| formula | case | theory | remark | ΔE_sol (host + rutile TiO2 → doped host + monoclinic ZrO2) [eV per Ti] | vacuum-level step change ΔΔE_vac (doped minus undoped, dopant side minus opposite side) [eV] |
|---|---|---|---|---|---|
| free-standing (001) slab of monoclinic (P21/c) ZrO2 with 6 cation layers | 1 Ti_Zr in a bare 2×1 cell of 54 Å², dopants in the first cation layer | r²SCAN on r²SCAN+rVV10 geometries | not checked against measurements | -0.590 | -0.09 |